Computed values

* Ta3W2C5 (R-3m), at 6 GPa: r²SCAN a-axis lattice constant 3.114 Å, length of lattice vector c 38.16 Å, D_calc 15.09 g/cc, average nearest-neighbor distance ⟨d_NN⟩ 2.191 Å, distance from tantalum to the closest atom in its first coordination shell 2.209 Å, largest Ta–ligand distance in the first coordination shell 2.219 Å
* hexagonal SbB₃N₄ (#187): PBEsol DOS near E_F (about ±0.2 eV) 0.291 states/eV per atom
* rhombohedral intermetallic IrRu (#166), lattice parameters set to IrCo values: PBE DOS near E_F (about ±0.4 eV) 0.845 states/eV per atom
* tetragonal indium manganese tin telluride In₂MnSnTe₄ (#121): revPBE maximum site-projected spin moment 4.042 Bohr magnetons
* cubic WO₃, -3% [110] uniaxial strain: PBEsol (remark: doubtful) lowest q = 0 optical phonon frequency ν_opt (minus sign if imaginary) -312.9 cm⁻¹
* orthorhombic TiOHCl (#25): PBE a-axis lattice constant 3.040 Å, lattice parameter b 3.084 Å, length of lattice vector c 5.545 Å, D_calc 3.204 g/cc, average nearest-neighbor distance ⟨d_NN⟩ 1.674 Å
* Pt6GaSb (P4/mmm): r²SCAN+rVV10 DOS near E_F (about ±0.2 eV) 0.379 states/eV per atom
* rhombohedral ZnAlPS (#160), lattice parameters set to ZnGaPS values: HSE06@PBE calculated bandgap 2.95 eV